Task: estimate the HSE06 (VASP, on relaxed structures, arrangements: 3, test path: True) result for Li migration in the +1 charge state along O-Si⁴⁺-O at the Si(001)/SiO₂ interface (model A, around site 30, Si-O-Si angles 161° and 154°).
Answer: diffusion barrier 0.93 eV

Task: estimate the DFT-r2SCAN result for Al for Si in plane 3 (site 4, with 4 Si as neighbours) at a contact of amorphous Co0.50Si0.50 on Si, sample 3.
Answer: ΔV on dopant incorporation 2.73 Å^3, residual energy (dopant removed) -0.022 eV and magnitude of the residual volume change ΔV_res after dopant removal 0.54 Å^3

Task: estimate the DFT-r2SCAN result for Sn for Si in plane 4 (site 1, with 4 Si as neighbours) at a contact of amorphous Mo0.33Si0.67 on Si, sample 2.
Answer: ΔV on dopant incorporation 9.37 Å^3, residual energy (dopant removed) -0.0015 eV and magnitude of the residual volume change ΔV_res after dopant removal 1.5 Å^3

Task: estimate the BEEF-vdW (VASP, free layers: 3, k points: 16, layers: 6) result for oxygen on a monolayer of Cu on Ru(0001) at +3% strain.
Answer: Ead of O at 1/4 ML coverage -1.77 eV, oxygen adsorption energy for the coverage step from 1/4 to 1/2 ML -0.72 eV and oxygen adsorption energy for the coverage step from 1/2 to 1 ML 0.55 eV

Task: estimate the r2SCAN (VASP, on a learned potential's structure, coarse mesh) result for a Σ11(113) copper grain boundary containing interstitial carbon at position 1 in a 3-fold supercell.
Answer: E_seg per defect -0.64 eV

Q: What does r2SCAN (VASP, on a learned potential's structure, cutoff ev: 450, mesh ang: 45, semicore: True) give for the Σ9(114) GB in Mo?
A: The GB energy is 2.133 J/m^2.

Task: estimate the r2SCAN (CP2K, relaxed, arrangements: 3, force limit: 0.02, mesh: 1) result for the B jump along Si(0)-Si(II)-O in model E of the Si(110)–SiO₂ interface with a net charge of +1 (entry no. 30, Si-Si distance 2.35 Å, Si-O-Si angle 138°).
Answer: reaction energy of the hop -1.22 eV

Task: estimate the HSE06 + spin-orbit coupling result for the As-for-Ge substitution at plane 4, site 3 (1 Ge + 3 Si coordination) in a-Ti₀.₅₀(Si,Ge)0.50-on-Si₀.₅Ge₀.₅ contact sample 2.
Answer: segregation energy ΔE_seg vs. bulk -0.53 eV and ΔSBH for electrons -0.479 eV